process NbF2Cl2(g) + e⁻ → NbFCl2(g) + F⁺(g) + 2e⁻ by ωB97M-V//ωB97X-D3(BJ) (remark: not checked against measurements) -> thermochemical threshold at 0 K 22.96 eV
the gas-phase dissociative ionization e⁻ + AsH2(NEtMe) → AsH2 + NEtMe⁺ (rearranged) + 2 e⁻ by r2SCAN-D4//ωB97X-D3(BJ) (remark: not checked against measurements) -> thermochemical threshold at 0 K 7.35 eV
dissociative ionization of gaseous Ga(SiH3) to Ga + SiH3⁺ + 2 e⁻ by electron impact by CCSD(T)//ωB97X-D3(BJ) (remark: not checked against measurements) -> thermochemical threshold at 0 K 10.34 eV
gas-phase dissociative ionization e⁻ + GeH2Me → GeHMe + H⁺ + 2 e⁻ by B2GP-PLYP-D3(BJ)//ωB97X-D3(BJ) (remark: not checked against measurements) -> thermochemical threshold at 0 K 15.92 eV
ionizing electron–Mg(SiH3)Cl collision in the gas phase that yields the MgCl cation, a neutral SiH3 fragment and 2 free electrons by B2GP-PLYP-D3(BJ)//ωB97X-D3(BJ) (remark: not checked against measurements) -> thermochemical threshold at 0 K 10.22 eV
dissociative electron capture by gaseous WCl3Br2 to give WCl3Br + Br⁻ by r2SCAN-D4//ωB97X-D3(BJ) (remark: not checked against measurements) -> thermochemical threshold at 0 K -1.06 eV
process InF(NH2)2(g) + e⁻ → In(NH2)2(g) + F⁺(g) + 2e⁻ by ωB97M-V//ωB97X-D3(BJ) (remark: not checked against measurements) -> thermochemical threshold at 0 K 22.35 eV
the gas-phase dissociative ionization e⁻ + SnHBr3 → SnHBr2 + Br⁺ + 2 e⁻ by CCSD(T)//ωB97X-D3(BJ) (remark: not checked against measurements) -> thermochemical threshold at 0 K 14.84 eV
gas-phase dissociative electron attachment e⁻ + Cu(acac)(C2H4) → Cu(C2H4)⁻ (as loosely held pieces) + acac, acac: acetylacetonato by ωB97M-V//ωB97X-D3(BJ) (remark: not checked against measurements) -> thermochemical threshold at 0 K 3.70 eV
gas-phase dissociative electron attachment e⁻ + SnH2(NMe2) → SnH(NMe2)⁻ + H by CCSD(T)//ωB97X-D3(BJ) (remark: not checked against measurements) -> thermochemical threshold at 0 K 0.83 eV
process Zr(O)H2(g) + e⁻ → Zr(O)H(g) + H⁺(g) + 2e⁻ by CCSD(T)//ωB97X-D3(BJ) (remark: not checked against measurements; some of this molecule's thresholds have a large triples correction) -> thermochemical threshold at 0 K 16.59 eV
polar dissociation of an isolated CBr3 molecule to CBr2⁺ and Br⁻ by electron impact by B2GP-PLYP-D3(BJ)//ωB97X-D3(BJ) (remark: not checked against measurements) -> thermochemical threshold at 0 K 7.78 eV
reaction SnH3(NH2)(g) + e⁻ → SnH3⁻(g) + NH2(g) by B2GP-PLYP-D3(BJ)//ωB97X-D3(BJ) (remark: not checked against measurements) -> thermochemical threshold at 0 K 1.29 eV
gas-phase dissociative ionization e⁻ + AlH2(SiMe3) → AlH(SiMe3)⁺ + H + 2 e⁻ by CCSD(T)//ωB97X-D3(BJ) (remark: not checked against measurements) -> thermochemical threshold at 0 K 9.55 eV
the gas-phase dissociative electron attachment e⁻ + MoCpMe(CO)3 → MoMe(CO)3 + Cp⁻ by PBE0-D3(BJ)//ωB97X-D3(BJ) (remark: not checked against measurements) -> thermochemical threshold at 0 K 2.29 eV
the gas-phase dissociative electron attachment e⁻ + Ir(hfac)(CO)2 → Ir(CO)2 + hfac⁻, hfac: hexafluoroacetylacetonato by ωB97M-V//ωB97X-D3(BJ) (remark: not checked against measurements) -> thermochemical threshold at 0 K 0.53 eV
polar dissociation of an isolated GeH(OH) molecule to Ge(OH)⁺ and H⁻ by electron impact by PBE0-D3(BJ)//ωB97X-D3(BJ) (remark: not checked against measurements) -> thermochemical threshold at 0 K 9.08 eV
gas-phase dissociative ionization e⁻ + PH2Ph → PHPh + H⁺ + 2 e⁻ by B2GP-PLYP-D3(BJ)//ωB97X-D3(BJ) (remark: not checked against measurements) -> thermochemical threshold at 0 K 16.81 eV
gas-phase dissociative electron attachment e⁻ + Nb(NtBu)Br2 → NbBr2⁻ + NtBu by B2GP-PLYP-D3(BJ)//ωB97X-D3(BJ) (remark: not checked against measurements; a ground state's spin is unsure) -> thermochemical threshold at 0 K 4.23 eV
dissociative ionization of gas-phase ZrF(NH2) by electron impact to give Zr(NH2)⁺ + F + 2e⁻ by r2SCAN-D4//ωB97X-D3(BJ) (remark: not checked against measurements; a ground state's spin is unsure) -> thermochemical threshold at 0 K 12.74 eV
the gas-phase dissociative electron attachment e⁻ + InF2I → InF2⁻ + I by r2SCAN-D4//ωB97X-D3(BJ) (remark: not checked against measurements) -> thermochemical threshold at 0 K -0.50 eV
dissociative ionization of gas-phase GaH3(NH3) by electron impact to give GaH2(NH3)⁺ + H + 2e⁻ by r2SCAN-D4//ωB97X-D3(BJ) (remark: not checked against measurements) -> thermochemical threshold at 0 K 9.15 eV
gas-phase dissociative ionization e⁻ + SiF2(NHtBu) → SiF(NHtBu)⁺ + F + 2 e⁻ by PBE0-D3(BJ)//ωB97X-D3(BJ) (remark: not checked against measurements) -> thermochemical threshold at 0 K 13.04 eV
the gas-phase ion-pair formation e⁻ + Sn(OH)(Me-amd) → Sn(OH)⁺ + Me-amd⁻ + e⁻, Me-amd: N,N'-dimethylacetamidinato by ωB97M-V//ωB97X-D3(BJ) (remark: not checked against measurements) -> thermochemical threshold at 0 K 8.47 eV
the gas-phase dissociative electron attachment e⁻ + AlMe(AsH3) → Al(AsH3)⁻ + CH3 by CCSD(T)//ωB97X-D3(BJ) (remark: not checked against measurements) -> thermochemical threshold at 0 K 2.38 eV
the gas-phase dissociative ionization e⁻ + VO(OiPr) → V(OiPr)⁺ + O + 2 e⁻ by r2SCAN-D4//ωB97X-D3(BJ) (remark: not checked against measurements) -> thermochemical threshold at 0 K 12.80 eV
polar dissociation of an isolated SiFClBr2 molecule to SiClBr2⁺ and F⁻ by electron impact by ωB97M-V//ωB97X-D3(BJ) (remark: not checked against measurements) -> thermochemical threshold at 0 K 10.76 eV
gas-phase ion-pair formation e⁻ + SiH2Me2 → SiH2Me⁺ + CH3⁻ + e⁻ by B2GP-PLYP-D3(BJ)//ωB97X-D3(BJ) (remark: not checked against measurements) -> thermochemical threshold at 0 K 11.07 eV
the gas-phase dissociative electron attachment e⁻ + ZnMe(CH2SiMe3) → ZnMe + CH2SiMe3⁻ by PBE0-D3(BJ)//ωB97X-D3(BJ) (remark: not checked against measurements) -> thermochemical threshold at 0 K 2.36 eV
gas-phase dissociative ionization e⁻ + GeMe2Cl → GeMeCl + CH3⁺ + 2 e⁻ by r2SCAN-D4//ωB97X-D3(BJ) (remark: not checked against measurements) -> thermochemical threshold at 0 K 11.85 eV
process ZrF4(AsH3)(g) + e⁻ → ZrF3(AsH3)(g) + F⁺(g) + 2e⁻ by PBE0-D3(BJ)//ωB97X-D3(BJ) (remark: not checked against measurements) -> thermochemical threshold at 0 K 23.98 eV
the gas-phase ion-pair formation e⁻ + IrI(CO)3 → IrI(CO)2⁻ + CO⁺ + e⁻ by B2GP-PLYP-D3(BJ)//ωB97X-D3(BJ) (remark: not checked against measurements) -> thermochemical threshold at 0 K 13.37 eV